Calculated properties

At the r²SCAN+rVV10 level, the reaction Ti-O + CH3OH → Ti-OCH3 + H-O of one molecule with one Ti-O bond in vitreous TiO2 (adsorbate-free starting structure, one typical 1.96 Å bond, first shell of the target Ti: 6 O, of the leaving O: 3 Ti at 99° and 102° to the bond) (remark: a learned potential made the glass) shows a Bader charge of the attacked Ti of 2.30 e and a Bader charge of the leaving O of -1.17 e.